DFT results

Task: estimate the r2SCAN result for the (10-10) surface of Ta2MoC3 in P63/mmc.
Answer: work function Φ 3.81 eV

Q: What does r2SCAN give for Ag2F4Li3 in P-3m1, No. 164?
A: The density is 5.63 g cm⁻³, the energy above the lowest-energy combination of other phases is 9 meV/atom, the cohesive energy of the solid is 3.94 eV atom⁻¹ and the N(E_F) is 0.03 per eV per atom.

Q: What does PBEsol give for the (151) surface of Cr5C4N in Amm2 (no spin)?
A: The surface energy σ is 3.83 J/m2.

Task: estimate the r2SCAN result for AgAlZn2 in R-3m, No. 166.
Answer: B_0 96 GPa

Task: estimate the r2SCANh result for Li2Sr4(O2)5 in C2/m.
Answer: calculated minimum direct energy gap 4.58 eV, calculated band gap including spin-orbit coupling 4.58 eV, density 4.30 g cm⁻³ and energy above the lowest-energy combination of other phases 36 meV/atom

Q: What does r2SCAN give for CoHoSi in Pnma, No. 62?
A: The electron group velocity at the Fermi surface is 2.12 10⁵ m/s.

Q: What does r2SCAN+rVV10, from the optical spectrum give for B4KN4 in P-6m2, No. 187?
A: The free-carrier plasma energy is 2.58 eV.

Task: estimate the r2SCAN result for magnesium cobaltite in Pnma, No. 62.
Answer: largest eigenvalue of κ_lat (r2SCAN, phonon BTE, T = 300 K) 26.05 W/m·K and r2SCAN lattice thermal conductivity to linear CTE ratio κ_L/α at 300 K 1.99 MW/m

Q: What does r2SCAN+rVV10 give for ReO2 in Pbcn?
A: The shear modulus is 169 GPa and the E is 427 GPa.

Q: What does Meep, on r2SCAN give for O4Pd3Sr in Pm-3n, No. 223?
A: The wire-grid extinction ratio (ER) at λ = 248 nm is 21.5 dB and the wire-grid transmission for the passed polarisation at 248 nm is 48 %.

Task: estimate the PBEsol result for zirconium disilicide in P4_2/nmc, No. 137.
Answer: room-temperature resistivity 22.8 μΩ-cm
Measurements on ZrSi2 (Cmcm) find a resistivity of 35 μΩ cm.

Q: What does r2SCAN give for CaAl2O4 in R3?
A: The ε(0) is 4.4.

Task: estimate the r2SCAN+rVV10 result for FeGaN2 in I-42d, No. 122.
Answer: density 5.67 g cm⁻³, energy above the lowest-energy combination of other phases 62 meV/atom and cohesive energy of the solid 4.78 eV atom⁻¹

Task: estimate the HSE06 result for Sr4Bi3PaO12 in P-1.
Answer: calculated minimum direct energy gap 1.30 eV and density 7.39 g cm⁻³

Q: What does r2SCAN give for Hf3O16TiZr4 in I-4m2, No. 119 (remark: without LO-TO splitting)?
A: The maximum zone-center phonon frequency (no LO-TO splitting) is 760 1/cm.

Task: estimate the r2SCAN result for the (001) face of BeF4LiNa in I-4, No. 82.
Answer: ionization energy 9.08 eV

Q: What does r2SCAN give for the (111) face of HgRa in Cmcm, No. 63?
A: The surface energy σ is 0.38 J/m2.

Task: estimate the Boltzmann equation in PET-MAD, on a structure that the potential relaxed and DFT didn't result for MgS2Zn in P3m1, No. 156 (temperature: 300).
Answer: average κ_L at 300 K (MLIP, BTE) 17.92 W/m·K, κ_L along the highest-κ_L direction (BTE, MLIP, 300 K) 19.01 W/m·K, Boltzmann-transport lattice thermal conductivity κ_l along the poorest-conducting direction at 300 K from a machine-learned force field 15.73 W/m·K, ratio of maximum to minimum directional lattice thermal conductivity at 300 K from the Boltzmann transport equation with a machine learning interatomic potential 1.21, mean phonon thermal conductivity κ_ph at 300 K for isotopically pure material (Boltzmann transport, machine-learned force field) 18.79 W/m·K and mode-averaged relative phonon linewidth ⟨Γ/ω⟩ (MLFF + BTE, 300 K) 1.05 %

Q: What does r2SCAN give for Al3GeMgN5 in Pmn2_1, No. 31?
A: The formation energy per atom is -1.26 eV atom⁻¹.

Task: estimate the r2SCAN result for tungsten disilicide in P2/m, No. 10.
Answer: net magnetization 0.00 Bohr magnetons per atom

Q: What does r2SCAN give for VS2 in I-4m2?
A: The density is 3.49 g cm⁻³, the energy above the lowest-energy combination of other phases is 63 meV/atom and the cohesive energy of the solid is 4.51 eV atom⁻¹.

Task: estimate the r2SCAN result for zinc silicate in I-42m, No. 121 (remark: without LO-TO splitting).
Answer: maximum zone-center phonon frequency (no LO-TO splitting) 911 1/cm

Task: estimate the strained cells' stresses (r2SCAN+D4) result for alpha-molybdenum ditelluride.
Answer: longitudinal modulus used as AMSET input 74 GPa

Q: What does PBEsol give for the (100) face of Al6Ba3O16Si2 in C2, No. 5?
A: The surface energy σ is 1.17 J/m2.

Q: What does r2SCAN give for CI2La4Ru in P-3m1, No. 164?
A: The net magnetization is 0.00 Bohr magnetons per atom.

Q: What does r2SCAN give for B4LaW in Pbam, No. 55 (remark: without LO-TO splitting)?
A: The maximum zone-center phonon frequency (no LO-TO splitting) is 849 1/cm.

Task: estimate the r2SCAN result for Cs2PbSi in I-4c2, No. 120.
Answer: shear modulus 6 GPa and E 15 GPa

Q: What does linear response in r2SCAN give for CaPd5 in P6/mmm, No. 191?
A: The electron-phonon interaction constant λ is 0.44.

Task: estimate the Boltzmann equation in the hybrid HSE06 result for O11Sn4W in P-1, No. 2 (temperature: 300).
Answer: mean phonon thermal conductivity at 300 K from Boltzmann transport with the HSE06 hybrid functional 14.02 W/m·K, lattice thermal conductivity along the least conductive direction at 300 K (BTE, HSE06) 9.26 W/m·K, κ_L,max/κ_L,min at 300 K (HSE06, BTE) 1.87, avg. phonon linewidth/frequency (300 K, BTE, HSE06) 0.89 % and wave-like tunneling fraction of κ_L at 300 K from the Boltzmann transport equation with HSE06 3.25 %

Q: What does r2SCAN give for AlMo2Nb in Ama2, No. 40?
A: The hyperbolic bandwidth is 0.00 eV, the metric chroma (C*) is 2, the CIELAB L* is 79, the CIELAB a* is 2, the b* component in CIE L*a*b* color space is -2 and the lowest principal plasma energy is 2.69 eV.

Task: estimate the HSE06 result for AsNaSnZn in P2_12_12_1, No. 19.
Answer: calculated band gap E_g 0.64 eV

Q: What does r2SCAN+rVV10 give for As4B30PSi4 in P-1, No. 2?
A: The shear modulus is 138 GPa and the E is 325 GPa.